Simulation summary

crystal & symmetry & system & method & remark & surface energy [J/m2] \\
\hline
AuLaO(11$\bar{2}$0) & #166 & film thickness 4.1 Å & r2SCAN & - & 0.74 \\
L12-ordered Pt$_{3}$Cr(111) & - & film thickness 4.5 Å & r2SCAN & doubtful & 1.85 \\
AlTaSi(0001) & #153 & film thickness 6.7 Å & PBEsol & - & 2.21 \\
AgSbS$_{2}$(001) & #13 & film thickness 5.4 Å & SCAN & doubtful: it includes the strain energy of another functional's geometry & 0.22 \\
MgCa$_{2}$S$_{3}$(100) & #71 & film thickness 11.6 Å & LDA & doubtful: it includes the strain energy of another functional's geometry & 1.09 \\
CuSnBaSe$_{3}$(001) & #11 & film thickness 8.6 Å & PBEsol & doubtful: the cells may differ in a second way, such as a distortion that only some of them made, so their differences needn't come from the stated change & 0.34 \\
IrGaAl4 & I41/amd & (010) surface, 10.5 Å film & HSE06 & doubtful: it includes the strain energy of another functional's geometry & 1.41 \\
In3Al2PSb4 & R3m & (11-20) surface, 8.8 Å film & HSE06 & doubtful: it includes the strain energy of another functional's geometry & 0.47 \\